DFT results

At the r2SCAN meta-GGA level, BaFeSn in P4/nmm, no. 129 shows a net magnetic moment μ of 0.00 Bohr magnetons per atom.

According to r²SCAN+rVV10, YReNSeF2 in C2/m has a net magnetic moment μ of 0.00 Bohr magnetons per atom.

According to r²SCAN+U, LaO₆Ti₃ in P6₃/mcm, no. 193 has a net magnetic moment μ of 0.00 Bohr magnetons per atom.

At the r²SCAN+rVV10 level, CrPdSe₃ in P2₁/m, no. 11 shows a net magnetic moment μ of 0.00 Bohr magnetons per atom.

At the r2SCAN meta-GGA level, Nb₂O₉V₄ in Cc, no. 9 (remark: the magnetic order is undecided) shows a net magnetic moment μ of 0.00 Bohr magnetons per atom.

According to r2SCAN meta-GGA, Fe₇NiScTa₃ in P3m1, no. 156 has a net magnetic moment μ of 1.22 Bohr magnetons per atom.

At the r2SCAN meta-GGA level, AlKSi in P4/nmm, no. 129 shows a net magnetic moment μ of 0.00 Bohr magnetons per atom.

According to r2SCAN meta-GGA, Co₂PtSc in Pm, no. 6 (remark: the magnetic order is undecided) has a net magnetic moment μ of 0.86 Bohr magnetons per atom.

At the r2SCAN meta-GGA level, Al₂KO₆Sb in Cmcm, no. 63 shows a net magnetic moment μ of 0.00 Bohr magnetons per atom.

At the r2SCAN meta-GGA level, CoFeGe₂ in R3m, no. 160 (remark: the magnetic order is undecided) shows a net magnetic moment μ of 1.01 Bohr magnetons per atom.

At the r2SCAN meta-GGA level, U3N5 in C2/c shows a net magnetic moment μ of 0.38 Bohr magnetons per atom.

At the r²SCAN+rVV10 level, AgMo(PO4)F2 in P21/c (remark: the magnetic order is undecided) shows a net magnetic moment μ of 0.00 Bohr magnetons per atom.